- surface reaction W(cyclo[CCHCHCHCH])_ads → W_ads + cyclo[CCHCHCHCH]_ads on W(110): harmonic transition-state theory on rev-vdW-DF2 (remark: this method missed its lab check on barriers; no saddle, and the path may rise further) lg(k$_{fwd}$/s⁻¹) at 200 °C 8.0, lg(k$_{fwd}$/s⁻¹) at 300 °C 8.7, lg(k$_{fwd}$/s⁻¹) at 400 °C 9.2, log10 of the reverse rate constant in s⁻¹ at 300 °C, per site at unit coverages 9.4
- clean NiO(100) surface, ligand transfer O* + SOCl2 → O-SOCl* + Cl*, which hands Cl to a top Ni atom (originally bonded to 5 O), 1.38 nm² cell: HSE06-D3(BJ)//r2SCAN+rVV10 (remark: not checked against measurements) energy of reaction, separated reactants to product -1.34 eV
- Cu(111) surface reaction C2(ad) → 2 C(ad): rev-vdW-DF2 (remark: not checked against measurements) reaction energy at infinite separation of the adsorbed species 3.13 eV
- aqueous half-reaction [Cu(C5H5N)(H2O)4]²⁺ + e⁻ ⇌ [Cu(C5H5N)(H2O)2]⁺ + 2 H2O, ligand, in any protonation state: pyridine: LC-ωPBE-D3(BJ)/SMD//B3LYP-D4 with no outer waters and a literature proton hydration energy (remark: the same calculation in ωB97M-V/SMD missed its lab check; the method's mean absolute error on like measurements is 0.44 V) standard redox potential (vs. SHE) 0.83 V
- Pd$_{5}$ZnSe (P4/mmm), r2SCAN structure: PBEsol + Boltzmann transport with a constant relaxation time (remark: the same calculation in r2SCAN missed its lab check on Hall coefficients for a constant mean free path; a component's sign depends on the scattering that is assumed) ordinary low-field Hall coefficient R$_{H}$ for B ∥ a at 295 K (negative for electrons) 3.69 ×10⁻¹⁰ m³/C, ordinary part of the weak-field Hall coefficient at 295 K for H//c (R$_{H}$ < 0 if electron-like) 4.45 ×10⁻¹⁰ m³/C, low-field ordinary Hall constant at 295 K, averaged over field directions (positive if hole-like) 3.95 ×10⁻¹⁰ m³/C
- Mn–Rb pair (neutral atoms, isolated), lowest electronic state found, classical scattering by the repulsive part of the potential, Rb striking Mn at rest, by laboratory energy: scalar-relativistic r2SCAN (remark: not checked against measurements) −(1/N)(dE/dx)_n at E = 256 eV 476 eV Å², −(1/N)(dE/dx)_n at E = 767 eV 880 eV Å², −(1/N)(dE/dx)_n at E = 2556 eV 1580 eV Å², −(1/N)(dE/dx)_n at E = 7667 eV 2380 eV Å²
- surface-hydroxylated α-Al$_{2}$O$_{3}$(0001) with bridge-bonded OH at an areal density of 15.3 nm⁻², gain peak (mostly the O-H stretch of hydrogen-bonded OH bonded to two Al and Mo; the lower in wavenumber of 2 such) in the infrared difference spectrum (after less before, reacting groups only, field normal to the surface, 20 cm-1 line width) of the step O-H* + MoOCl4 → O-MoOCl3* + HCl, 1.4 nm² cell: r2SCAN+rVV10 (remark: not checked against measurements; the product may have lower forms) IR intensity gained per cell (single-line equivalent at equal height) 2.8 km/mol
- a-InGaZnO (In:Ga:Zn = 1:3:2), O atom (bonded to 2 In and 1 Ga; to 1 In and 2 Ga without the defect; 3.01 Å from the defect) at an O vacancy holding one H (charge -1; as H on metal; the missing O was bonded to 3 Ga and 1 Zn; nearest metals Ga at 2.0 Å, Ga at 2.2 Å, Ga at 2.4 Å, Zn at 2.4 Å and Ga at 3.0 Å): LAK on r2SCAN geometries (remark: such values missed their lab check; a learned potential made the glass; it may ionize in a larger cell; metals trap two of the electrons, and in HSE06 such forms are almost never as stable as charge +1; includes a lasting rearrangement of the glass) nuclear quadrupole coupling constant C_Q of ¹⁷O -2.91 MHz
- clean AlN(10$\bar{1}$0) surface, surface Al atom (bonded to 3 N, and to Cl of the adsorbate; level with the adsorbate-free surface's top heavy atom; one of 2 alike) beside intact adsorbed AlCl3, coverage 1.08 per nm²: r2SCAN ΔSCF on r2SCAN+rVV10 geometries (remark: its lab check passed, but had no case like this; its calibration, in a metal, may not carry over; at best metastable, as a reacted form is lower) Al 2p3/2 BE (vs. E$_{vac}$ of the adsorbate-free surface, one-point calibration to experiment) 78.03 eV
- dissociation of adsorbed SiClF$_{2}$ into SiClF* and F* on Si-terminated CoSi$_{2}$(111): rev-vdW-DF2 (remark: not checked against measurements) reaction energy at infinite separation of the adsorbed species 0.44 eV
- Ru (P63/mmc), free-standing 1.41 nm thick (10-10) film, 12 atomic layers, both faces Ru-terminated and cut 0.78 Å above the next layer: RPBE on rescaled r2SCAN geometries (remark: not checked against measurements) E − E$_{bulk}$ per atom at 0 K 0.337 eV per atom, excess energy normalized by the nominal surface area at 0 K 2.75 J m⁻²
- SiMe3(NHSiMe3) adsorbed on hydroxylated monoclinic HfO2(-111), with 2.3 terminal OH and 2.3 bridging OH per nm², coverage 0.76 per nm², intact: r2SCAN+rVV10 deformation energy of the surface 0.52 eV, adsorbate contribution to the deformation energy 0.74 eV, interaction energy between the distorted adsorbate and distorted surface -2.59 eV, E$_{ads}$,nl (nonlocal dispersion part of the adsorption energy) -0.80 eV